With rev-vdW-DF2, we obtain for the band of the Si-O stretch of OH bonded to Si (mixed with the motion of the slab's own bonds; the lower in wavenumber of 2 such; one mode per cell) at the reacting site before the step O-H* + (O)2Hf(C5H5)(NMe2)* → (O)3Hf(C5H5)* + HNMe2 (earlier: HfCp(NMe2)3 binds at O-H and loses NMe2 as HNMe2, then the grafted group loses NMe2 as HNMe2 to another O-H) on amorphous SiO<sub>2</sub> surface with 4.1 OH groups per nm² (1.5 nm² cell) (remark: one small patch, and a learned potential made the glass) a ⟨d⟩ of the stretching bonds of 1.638 Å.
Calculations on the band of the symmetric Ru-N stretch of NH bonded to three Ru (one mode per cell) at the reacting site after the step NH2* → NH* + H* (earlier: NH2 is adsorbed alone) on pristine Ru(0001) (1.0 nm² cell) with r2SCAN+rVV10 (remark: the product may have lower forms) yield a ⟨d⟩ of the stretching bonds of 2.007 Å and an interatomic force constant along the bond axis, from the Cartesian Hessian of 10.1 eV/Å².
With r2SCAN+rVV10, we obtain for the band of the O-H stretch of hydrogen-bonded OH bonded to three Al (one mode per cell) at the reacting site after the step O-SiMe3* + Al2Me6 → O-Al2Me5* + SiMe4 (earlier: SiMe3(NMe2) binds at O-H and loses NMe2 as HNMe2) on surface-hydroxylated α-Al<sub>2</sub>O<sub>3</sub>(0001) with bridge-bonded OH at an areal density of 15.3 nm⁻² (1.4 nm² cell) (remark: the product may have lower forms) a ⟨d⟩ of the stretching bonds of 0.995 Å, an interatomic force constant along the bond axis, from the Cartesian Hessian of 35.3 eV/Å² and a H···O hydrogen-bond length of 1.80 Å.
Calculations on the band of the Hf-O stretch of OH bonded to two Hf (mixed with the bend of OH bonded to two Hf; one mode per cell) at the reacting site after the step O-H* + O-Hf(OH)3* → (O)2Hf(OH)2* + H2O (earlier: HfCl4 binds at O-H and loses Cl as HCl, then H2O replaces the grafted group's Cl with OH, releasing HCl (three times)) on HfO<sub>2</sub>(-111) (monoclinic, hydroxylated, terminal OH 2.3/nm², bridging OH 2.3/nm²) (1.3 nm² cell) with r2SCAN+rVV10 (remark: the product may have lower forms) yield a ⟨d⟩ of the stretching bonds of 2.046 Å, an interatomic force constant along the bond axis, from the Cartesian Hessian of 13.5 eV/Å² and a weight of the assigned motion in the band of 55 %.